Calculated properties

compound  space group  system  functional  remark  result
silicon carbide  P6_3mc, No. 186  Mo_Si at the C-core 30° Shockley partial in the basal plane, 4H polytype, Burgers vector 1/3⟨1-100⟩, line along ⟨11-20⟩, glide plane (0001), core structure: glide set, with its core atoms paired along the line, one defect per 12.3 Å of line  HSE06 on r²SCAN geometries  not checked against measurements  most stable charge state (at the core, Fermi level at mid-gap) 0.00 e; most stable charge state (in the bulk, Fermi level at mid-gap) 0.00 e; transition level above the bulk valence band (+1/0, at the core) 1.11 eV; transition level above the bulk valence band (0/-1, at the core) 1.83 eV; transition level above the bulk valence band (+2/+1, in the bulk) 0.54 eV; transition level above the bulk valence band (+1/0, in the bulk) 1.19 eV
fluorite CoSi2 Σ3 (112)[1-10] symmetric tilt grain boundary with Cu replacing Co  -  0.96 solute atoms per nm²  LAK + Landauer transport  the same calculation in r2SCAN missed its lab check on pure metals' clean boundaries; may not be converged  specific resistance added to the clean boundary's -0.010 fΩ m²; specific resistance 1.79 fΩ m²; mean electron reflection probability 59.1 %; Landauer conductance per area 0.3298 ×10¹⁵ S/m²
shorted FeCAP made of (001)-oriented Pca21 Hf0.5Zr0.5O2 and W(110) electrodes  -  8 cation planes thick, ordered alloy, bcc W strained to fit the film, single domain, polarization counted from cubic fluorite, with Sn in place of all the outermost cations at its top interface, polarized toward the top interface  LDA on r²SCAN+rVV10 geometries  not checked against measurements; an interface reacted  out-of-plane electric field in the film (negative if it opposes the polarization) 3.7 MV/cm
Zn atom inserted into amorphous Mo2C  -  relaxed from the largest voids, mean over sites  r2SCAN  this method missed its lab check; a learned potential made the glass; single hops understate the barrier to diffusion  barrier of the easiest single hop 1.39 eV; solution energy at the easiest hop's saddle (against bulk Zn) 2.96 eV
amorphous Ga-Zn oxide (Ga:Zn = 1:1)  -  13 O atoms (those within 4 Å of the defect) at an O vacancy (charge 0; the missing O was bonded to 2 Ga and 1 Zn; nearest metals Ga at 1.4 Å, Zn at 1.9 Å, Ga at 2.0 Å, Ga at 3.3 Å and Ga at 3.4 Å)  r2SCAN  not checked against measurements; a learned potential made the glass  mean initial-state O 1s binding-energy shift (relative to the same atoms without the defect) -0.08 eV
the reaction MoF6* → MoF5* + F* on Si-terminated tetragonal MoSi2(112) precovered with 4.8 I per nm²  -  1.24 nm² cell  RPBE//rev-vdW-DF2  the surface itself rearranges; the layer rearranges into a higher form than its reference, and a lower one may exist; the clean surface's value is doubtful  energy of the transition state less that on the clean surface, both relative to the gas 2.17 eV
OH-terminated amorphous InGaZnO4 (6.9 OH/nm²)  -  reaction O-HfCl3* + H2O → O-HfCl2(OH)* + HCl (co-reactant's ligand exchange; following O-H* + HfCl4 → O-HfCl3* + HCl; the grafted Hf is bonded to one O and one OH of the surface), 1.16 nm² cell  transition-state theory on HSE06-D3(BJ)//r²SCAN+rVV10  r2SCAN+rVV10 missed its lab check on barriers; a higher saddle may lie on the way; one patch of a glass that a learned potential made; other bonds change too; the products lie above the transition state; the reference surface relaxed to a lower form; the saddle may be that of another motion  log10 of the rate constant of crossing the barrier in s⁻¹ (from the adsorbed state, 100 °C) -2.1; log10 of the rate constant of crossing the barrier in s⁻¹ (from the adsorbed state, 200 °C) 1.3; log10 of the rate constant of crossing the barrier in s⁻¹ (from the adsorbed state, 300 °C) 3.5; log10 of the rate constant of crossing the barrier in s⁻¹ (from the adsorbed state, 400 °C) 5.1
cubic scandium oxide  -  diffusion of the Ge_{Sc}-v_{Sc} complex, path: the lowest for long-range travel, charge -2  r2SCAN  not checked against measurements  migration barrier 2.35 eV
gaseous CoCl2(NCMe)  -  name: (acetonitrile)dichlorocobalt  binary-encounter-Bethe (BEB) theory on G0W0 levels//ωB97X-D3(BJ)  not checked against measurements  total electron-impact ionization cross section at 70 eV 16.2 Å²; total electron-impact ionization cross section at 100 eV 16.1 Å²; total electron-impact ionization cross section at 200 eV 13.3 Å²; total electron-impact ionization cross section at 500 eV 8.22 Å²; total electron-impact ionization cross section at 1000 eV 5.10 Å²
RuCp2 adsorbed on Ru(10-15) precovered with 8.9 O per nm²  -  1.69 nm² cell  rev-vdW-DF2  this method missed its lab check on clean surfaces; the layer rearranges into a higher form than its reference, and a lower one may exist; an adsorbate's ring lies on the surface, and has nearly left its metal; an adsorbed state may be short-lived; the layer has a lower arrangement that the search missed; the search may have missed a lower arrangement of the layer  change in adsorption energy from the clean surface (positive if weaker) 1.15 eV
aqueous-phase oxidation of GeH3-SiH3 at its Ge-Si bond by a peracetic acid/HF mixture (SiGe cluster model)  -  3 further explicit waters, etchant at 1 mol/L, its parts already together, one-step oxidation  LC-ωPBE-D3(BJ)/SMD//B3LYP-D4  this method missed its lab check  Gibbs energy of the reactant complex relative to the separated reactants (25 °C) 25.2 kJ/mol; Gibbs energy of the transition state relative to the separated reactants (Ge-O forms, Si-O forms, Ge-Si breaks, O-O breaks and H transfer, 25 °C) 138.0 kJ/mol; Gibbs energy of the product complex relative to the separated reactants (25 °C) -412.5 kJ/mol
titanium monosilicide  Pnma, No. 62  He interstitial migration, in the fastest direction, along [010], under 1 bar of He, as if the solution stayed dilute and no compound formed  RPBE + harmonic transition-state theory on rescaled r²SCAN geometries and vibrations  not checked against measurements  log10 of the permeability in atoms/(m s) (100 °C) -42.6; log10 of the permeability in atoms/(m s) (400 °C) -16.6; log10 of the permeability in atoms/(m s) (800 °C) -4.6
ZB indium phosphide  -  In interstitial, in its lowest form at each charge  DD-r²SCAN  -  transition level above valence band (+3/+2) 0.62 eV; pressure coefficient of the transition level's height above the valence band (+3/+2) -12 meV/GPa; pressure coefficient of the transition level's depth below the conduction band (+3/+2) 99 meV/GPa
CCHCH2CHCCHCHCO on the (111) surface of platinum  -  -  rev-vdW-DF2  -  net Bader charge on the adsorbate -0.26 e; work function change on adsorption (one adsorbate per 1.29 nm²) -0.85 eV; highest harmonic wavenumber of the adsorbate 3030 cm-1
monoclinic zirconia  P2_1/c, No. 14  Fe on the Zr site, net spin 5 μB at charge -1 and 4 μB at charge -2  DD-r²SCAN  from an extrapolated curve; such barriers missed their lab check, and real ones can be far lower  classical capture barrier from the configuration-coordinate curves (electron capture at charge -1) 0.31 eV
Sn_3 on Si(100)-(2×1) fully terminated by H at one H per dimer atom  -  unreacted with the surface  r²SCAN+rVV10  this method missed its lab check; rests on an intact structure that is metastable against reacting with the surface; the heaped form may be barely stable, or a saddle  energy of the heaped or upright form less the flat-lying form -0.42 eV
α-Al2O3  R-3c  Si on Al's site next to Si on Al's site, charge -1, spin 1/2, about C3 symmetry, nucleus: Al with 6 O at 1.84 to 2.03 Å, 3.16 Å from the atom with the most spin, mean of 3 alike  DD-PBE0 on HSE06 geometries  this charge is never the stable one; the isotropic part lacks core polarization  isotropic ²⁷Al hyperfine coupling a 6.49 MHz; axial ²⁷Al hyperfine coupling b (A∥ = a + 2b) 0.72 MHz
amorphous mixed oxide of indium, gallium and zinc in the atomic proportions 3:1:1  -  O atom (bonded to 3 In; 3.58 Å from the defect) at an O vacancy holding one H (charge -1; as H on metal; the missing O was bonded to 2 In and 2 Zn; nearest metals Zn at 1.7 Å, In at 2.2 Å, Zn at 2.3 Å, In at 2.6 Å and Zn at 3.7 Å)  r2SCAN  not checked against measurements; a learned potential made the glass; it may ionize in a larger cell; metals trap two of the electrons, and in HSE06 such forms are almost never as stable as charge +1; without the cell's charged background, about 0.2 eV higher per unit of positive charge; with the core hole its sign may differ  initial-state O 1s binding-energy shift (relative to its element's mean in the defect-free film) -0.26 eV; initial-state O 1s binding-energy shift (relative to the same atom without the defect) -0.19 eV
clean ZrN(100)  -  ordered monolayer of the carboxylic acid C13H26O2 (R-COOH → RCOO* + ½ H2, R = dodecyl), 3.18 molecules per nm², 1 per cell  rev-vdW-DF2  this kind of calculation missed its lab check  monolayer thickness (from the uncoated surface's top atom to the molecules', not counting H) 12.0 Å
an extra Co atom in hydrogenated amorphous silicon carbonitride (SiCN:H) with 21% H  -  charge 0, mean over cells' lowest sites  r2SCAN  this method missed its lab check; the glass is a bond-switching model; the guest binds to a flaw of the glass in some cells  distance from Co to its nearest atom 1.88 Å
nickel monosilicide  Pnma, No. 62  C occupying an off-center position inside the Ni vacancy, MnP type structure, 96-site supercell  r2SCAN  not checked against measurements  site preference energy (by which it's more stable than C on Si's site, in the Si-rich limit) 0.79 eV; site preference energy (by which it's more stable than interstitial C, in the Si-rich limit) 0.66 eV
homogeneous gas reaction RhCl(CO)2 + GeH3 → Rh(CO)2 + GeH3Cl (abstraction route)  -  -  r²SCAN-D4//ωB97X-D3(BJ)  the same calculation in ωB97M-V missed its lab check on activation energies; the saddle lies below the separated products  activation enthalpy at 298 K (from separated reactants, doublet path) -85.0 kJ/mol
gaseous InCl2(NH2)  -  name: amidodichloroindium  binary-encounter-Bethe (BEB) theory on G0W0 levels//ωB97X-D3(BJ)  not checked against measurements  total electron-impact ionization cross section at 12 eV 0.252 Å²; total electron-impact ionization cross section at 15 eV 2.09 Å²; total electron-impact ionization cross section at 20 eV 5.19 Å²; total electron-impact ionization cross section at 30 eV 9.26 Å²; total electron-impact ionization cross section at 50 eV 12.7 Å²; total electron-impact ionization cross section at 70 eV 13.4 Å²
MgZnO2 (Pmc21) with Nb on 6.25% of the Zn sites (1.3×10²¹ cm⁻³)  -  ordered alloy, periodic array of neutral dopants, at the undoped r2SCAN lattice, no spin-orbit coupling  r2SCAN  not checked against measurements  band velocity relative to the undoped band's (corrected for the array's band folding, at the Fermi surface) 0.97; spectral weight kept by the unfolded band (at the Fermi surface) 94 %; share of the band on Nb (at the Fermi surface) 3.0 %; share of the band on the replaced atom before doping (at the Fermi surface) 1.9 %